Formula, Space group, Theory, Result
MgNi₄CoO₈, #2, r2SCAN+U, ⟨V_Bader⟩(Mg) 4.5 Å³; ⟨V_Bader⟩(Ni) 8.2 Å³; ⟨V_Bader⟩(Co) 6.6 Å³; ⟨V_Bader⟩(O) 11.9 Å³
Cu6CoO8, Fm-3m, r2SCAN+U, ⟨V_Bader⟩(Cu) 13.5 Å³; ⟨V_Bader⟩(Co) 8.9 Å³; ⟨V_Bader⟩(O) 11.2 Å³